Computed values

1. amorphous ZrO2, Cr on Zr's site, mean over sites, Fermi level at the valence band's top, against bcc Cr and ω-Zr: r2SCAN (remark: the same calculation in HSE06 failed its lab check; a learned potential made the glass) formation energy of the defect with charge +2 4.28 eV, formation energy of the defect with charge 0 5.27 eV, formation energy of the defect with charge -1 6.71 eV, formation energy of the defect with charge -2 10.05 eV
2. ilmenite-type MgGeO3 [R-3], interstitial Ge, in the growth that favours it most: r²SCAN with HSE06 band edges (remark: further charges may be stable) formation energy ΔEf with the Fermi level at the center of the bandgap 3.79 eV
3. alpha-quartz SiO2, N_O-V_O pair: HSE06 (remark: N_O–v_O(+1) is lower with its parts further apart) net spin magnetic moment ms at defect charge +1 0 Bohr magnetons
4. TiCo4Au [F-43m]: r2SCAN universal anisotropy index (5G_V/GR + KV/KR − 6) 0.09
5. palmierite-type Ba3V2O8, La_Ba, 6c position, (x, y, z) = (0, 0, 0.21), growth chemical potentials minimizing the defect's E_form: r²SCAN with HSE06 band edges (remark: further charges may be stable) formation energy ΔEf with the Fermi level at the center of the bandgap -0.57 eV
6. AgOCN [P21/m]: r²SCAN+rVV10 centroid of the Ag-projected phonon DOS 83 1/cm, centroid of the C-projected phonon DOS 870 1/cm, centroid of the O-projected phonon DOS 444 1/cm, centroid of the N-projected phonon DOS 592 1/cm
7. K4UO5 [P-1]: r²SCAN with spin–orbit coupling (remark: The holes are so heavy that they may hop rather than move in bands, which the calculation assumes) intrinsic conductivity normalised by the relaxation time τ at 900 K 2.7e-06 ×10¹⁸ per Ω m s
8. Mn2ScO6 [P-31m]: r²SCAN+U modulus of rigidity 58.2 GPa, elastic modulus (E) 158 GPa, universal anisotropy index (5G_V/GR + KV/KR − 6) 0.13
9. CdZnO2 [Pna21]: GW (G0W0@r²SCAN) theoretical Eg (direct) 1.77 eV, theoretical electronic band gap Eg with SOC included 1.75 eV, theoretical SOC-corrected minimum direct gap 1.75 eV
10. GdCuO2 [R-3m]: r²SCAN with spin–orbit coupling orbital moment μL of Gd for spins parallel to [−0.03 −0.07 1] 0.020 Bohr magnetons, m_orb(Gd) for M ∥ a 0.017 Bohr magnetons
11. MgZn4Te5 [P3m1], free holes: HSE06 with spin–orbit coupling thermopower S with 1e+18 carriers/cm³ at 600 K 512 uV/K, thermopower S with 1e+19 carriers/cm³ at 600 K 322 uV/K, thermopower S with 1e+20 carriers/cm³ at 600 K 168 uV/K, thermopower S with 1e+21 carriers/cm³ at 600 K 56 uV/K
12. Cu2HgSiSe3S [Cm], V_S: DD-RSH-CAM transition level (+2/0) above Ev 0.39 eV, transition level (+2/0) below Ec 1.06 eV, acceptor level (0/-1) above Ev 1.32 eV, acceptor level (0/-1) below Ec 0.12 eV
13. Ti5Si4(001) on top of SrPo(100): r²SCAN+rVV10 with HSE06 band edges (remark: this method failed a lab check: a barrier's change between two metals on one substrate) p-type Schottky barrier 0.56 eV
14. NbRuPt2 [P4/mmm]: r2SCAN abs(CQ) for Ru 28.6 MHz, highest nuclear quadrupole resonance frequency of ruthenium 8.59 MHz, Vzz(Pt) 5.49 ×10²¹ V/m², ηQ(Pt) 0.31
15. Y3GeS6 [Cmc21]: r2SCAN magnetic moment per atom 0.0 μ_B/atom
16. KFeVS3 [P21/m]: r²SCAN shifted to the HSE06 gap zero-frequency electronic refractive index 2.67, high-frequency relative permittivity 7.21, index of refraction at 589 nm 3.19, zero-frequency electronic birefringence Δn(0) 0.718, 589 nm birefringence 1.601, absorption threshold for vertical transitions at α = 1 μm⁻¹ 1.76 eV
17. K3Tm(PO4)2 [P21/m], 300 K: r2SCAN specific-heat-weighted anharmonic phonon linewidth in percent of frequency 2.8
18. Cr2IrAl2B2 [Cmmm]: r2SCAN ηQ(B) 0.50
19. a-Ge31Te37Se32 (at.%): r²SCAN with HSE06's shift (remark: a learned potential made the glass; this method failed a lab check: Tauc gap, between like materials) theoretical Tauc optical gap 0.875 eV
20. C14H12Cl2N2O2Os [C2/c]: r²SCAN+rVV10 ηQ(N) 0.20, Vzz(Os) 36.6 ×10²¹ V/m², ηQ(Os) 0.00
21. Y2CrAuC [P4/mmm]: r²SCAN with spin–orbit coupling Y orbital moment for magnetization along the c axis -0.011 Bohr magnetons, Cr orbital moment for magnetization along the c axis -0.020 Bohr magnetons, m_orb(Y) for M ∥ a 0.008 Bohr magnetons
22. YMg3Ir [P21/m], 193Ir Mössbauer effect: r2SCAN Ir quadrupole splitting 4.20 mm/s, Vzz(Ir) 26.6 ×10²¹ V/m², ηQ(Ir) 0.40
23. FeRu4Ir4 [I4/mmm]: r2SCAN ηQ(Ru) 0.10
24. LaAuSb [P63/mmc], 197Au Mössbauer effect: r²SCAN+rVV10 Au quadrupole splitting -0.70 mm/s, Vzz(Au) -6.56 ×10²¹ V/m², ηQ(Au) 0.00